First-principles data

formula & system & theory & volume per cation site (at the transition state) [Å³] & theoretical band gap (at the transition state) [eV] \\
\hline
polar orthorhombic (Pca21) ZrO2 with Mg on 3.12% of the cation sites and compensating vacancies on 1.56% of the O sites & (001)-oriented film at -1% biaxial strain, single Zr31MgO63 special quasirandom structure, lowest unconstrained polarization-switching path found for 32 formula units & r2SCAN+rVV10 & 33.43 & 4.03 \\